First-principles data

1. diamond cubic Si (Fd-3m), As on Si's site next to interstitial C, charge +1, C1 symmetry, atom: the defect's C, with 3 Si as neighbours: r2SCAN meta-GGA Einstein frequency along the stiffest axis (all other atoms fixed) 888 1/cm, Einstein-oscillator wavenumber ν̃_E for one atom vibrating along its second-stiffest axis in an otherwise rigid lattice 801 1/cm, lowest principal Einstein frequency of the atom with the rest of the lattice held fixed 215 1/cm
2. 4H-silicon carbide, O–C defect pair (O_C–C_Si), 4H polytype, charge 0, Cs symmetry, atom: the defect's C, with 3 C as neighbours: PBEsol at r²SCAN's lattice Einstein frequency along the stiffest axis (all other atoms fixed) 800 1/cm